Q: What does r²SCAN+rVV10 give for CsCaYCl₆ in No. 149?
A: The ⟨V_Bader⟩(Cs) is 39.8 Å3, the ⟨V_Bader⟩(Ca) is 13.1 Å3, the ⟨V_Bader⟩(Y) is 14.0 Å3 and the ⟨V_Bader⟩(Cl) is 36.4 Å3.

Q: What does r2SCAN give for Eu₃Ge₅ in No. 63?
A: The ρλ along the worst axis is 48.4 ×10⁻¹⁶ Ω m² and the spin polarization P of the electric current is -12 %.

Q: What does r²SCAN+rVV10 give for HfZrSe₄ in No. 12?
A: The average Bader charge of Hf is 2.09 e, the average Bader charge of Zr is 2.04 e and the average Bader charge of Se is -1.03 e.

Task: estimate the r2SCAN result for La₃PdN in No. 62.
Answer: reflectance trough wavelength 410 nm and reflectivity at the dip 29 %

Q: What does r2SCAN give for Hf₃Zr₂As₂ in No. 12?
A: The plasma frequency ω_p is 2.88 eV, the root mean square (RMS) electron velocity on the Fermi surface is 2.96 ×10⁵ m/s, the figure of merit ρ_0λ is 19.2 ×10⁻¹⁶ Ω m², the ω_p,min is 2.42 eV, the maximum plasma energy ħω_p is 3.10 eV and the ρ_0λ along the best axis is 16.5 ×10⁻¹⁶ Ω m².

Task: estimate the r2SCAN result for Dy₅Au₂Bi in No. 140.
Answer: intensity reflection coefficient at 450 nm 38 %, intensity reflection coefficient at 550 nm 45 %, intensity reflection coefficient at 633 nm 50 % and intensity reflection coefficient at 650 nm 51 %

Task: estimate the r2SCAN result for YSc₄Zr in No. 38.
Answer: calculated band gap 0.00 eV

Task: estimate the r²SCAN+U result for Mg₃₀CrTiO₃₂ in No. 123.
Answer: average electron effective mass 26.00 mₑ

Q: What does r2SCAN give for Fe₂RuPt₉ in No. 123?
A: The magnetization M is 0.00 μB per atom.

Q: What does r2SCAN give for Sr₂Mn₂O₄Se in No. 62?
A: The number of electrons in occupied 3d states per Mn atom is 5.0, the occupied Mn 3d band centre relative to the VBM is -3.25 eV, the number of electrons in occupied 2p states per O atom is 5.1, the occupied O 2p band centre relative to the VBM is -3.87 eV, the number of electrons in occupied 4p states per Se atom is 5.2 and the occupied Se 4p band centre relative to the VBM is -1.89 eV.

Q: What does r2SCAN give for Cs₂RbF₃ in No. 139?
A: The basal-plane hole effective mass is 1.5 mₑ and the hole effective mass along the c axis is 42 mₑ.

Q: What does r²SCAN+rVV10 give for TlGaSnSe3 in Cmcm?
A: The calculated band gap is 0.00 eV.